Calculated properties

r2SCAN+SOC gives the (10-10) facet of hexagonal Zr6PdSe2 (zirconium palladium selenide) (space group P-62m) (d_slab = 19.3 Å) an E_vac − E_F of 3.6 eV.

r2SCAN+rVV10 predicts that the (110) surface of IrRhCoAl3 (space group P4mm) (4.2 Å film) (remark: doubtful: the k-mesh, or the interpolation on it, may be too coarse) has an E_vac − E_F of 4.9 eV.

HSE06 gives the (110) facet of orthorhombic CoPt2Ni intermetallic (space group Pmm2) (d_slab = 6.5 Å) an E_vac − E_F of 4.9 eV.

r2SCAN gives the (10-10) facet of hexagonal BaRh2In intermetallic (space group P63/mmc) (d_slab = 4.0 Å) an E_vac − E_F of 2.7 eV.

r2SCAN+SOC gives the (100) facet of monoclinic WTaAs3 (tungsten tantalum arsenide) (space group C2/m) (d_slab = 11.0 Å) an E_vac − E_F of 4.9 eV.

r2SCAN gives the (10-10) facet of rhombohedral Y4Ag2ZnAl intermetallic (space group R-3m) (d_slab = 5.8 Å) an E_vac − E_F of 3.4 eV.

PBEsol gives the (010) facet of orthorhombic Pd3Sb2 (palladium antimonide) (space group Ibam) (d_slab = 16.3 Å) an E_vac − E_F of 4.6 eV.

AM05 predicts that the (11-20) facet of hexagonal Ag3Al intermetallic (space group P-6m2) (d_slab = 8.7 Å) (remark: doubtful) has an E_vac − E_F of 4.0 eV.

HSE06 predicts that the (010) facet of monoclinic Bi3SeS3 (space group P21/m) (d_slab = 5.7 Å) has an E_vac − E_F of 4.5 eV.

Experiment gives BiFeO3 (R3c) a work function of 4.8 eV. PBEsol gives the (100) surface of beta-BiFeO3 (space group Pnma) (5.5 Å film) (remark: not the ground state; doubtful) an E_vac − E_F of 4.3 eV.

HSEsol gives the (101) facet of tetragonal Zr4AuGe (zirconium gold germanide) (space group P4/mcc) (d_slab = 4.2 Å) an E_vac − E_F of 3.8 eV.

PBEsol predicts that substitutional Sb on the Pt site in a sheet of MnPt3O8 (manganese platinum oxide) (1 in every 9 substituted) has an E_vac − E_F of 5.9 eV.

HSE06 predicts that the (001) facet of monoclinic Ag2CuIn4 intermetallic (space group C2/m) (d_slab = 5.4 Å) has an E_vac − E_F of 4.2 eV.

HISS gives the (11-20) facet of trigonal Ta2TiSiC4 (space group P3m1) (d_slab = 8.2 Å) an E_vac − E_F of 4.0 eV.

SCAN+rVV10 gives the (10-10) facet of hexagonal Mg3Y3PtSi2 (magnesium yttrium platinum silicide) (space group P-62m) (d_slab = 12.4 Å) an E_vac − E_F of 3.0 eV.

LDA predicts that a (001)-oriented film of HfCoAl2 intermetallic (thickness: approx. 13 Å, indexing: ordered cell, substitution: Sn for outermost Al) has an E_vac − E_F of 4.6 eV.

PBEsol predicts that a (111) film of VPd3 (about 11 Å thick, with Ni for the outermost Pd) has an E_vac − E_F of 4.7 eV.

HSE06 gives the (100) facet of monoclinic Au2Pd3Sn2 intermetallic (space group C2/m) (d_slab = 9.0 Å) an E_vac − E_F of 4.6 eV.

LDA gives the (11-20) facet of trigonal Y2Cu2GeSn (space group P3m1) (d_slab = 6.5 Å) an E_vac − E_F of 4.0 eV.

r2SCAN predicts that the (010) facet of orthorhombic Ti3MoIr2 intermetallic (space group Cmmm) (d_slab = 13.1 Å) has an E_vac − E_F of 4.4 eV.

PBEsol gives the (010) facet of orthorhombic VGaO3 (vanadium gallium oxide) (space group Cmcm) (d_slab = 6.0 Å) (remark: not the ground state) an E_vac − E_F of 3.8 eV.

PBEsol gives the (110) facet of tetragonal NbV5W4 intermetallic (space group P4/mmm) (d_slab = 6.5 Å) an E_vac − E_F of 4.9 eV.

PBEsol predicts that the (001) facet of monoclinic Au4Ag3Sn2 intermetallic (space group C2/m) (d_slab = 17.1 Å) has an E_vac − E_F of 4.4 eV.

LDA predicts that the (10-10) facet of trigonal Ti6Pb2O (titanium lead oxide) (space group P-3m1) (d_slab = 20.6 Å) has an E_vac − E_F of 4.2 eV.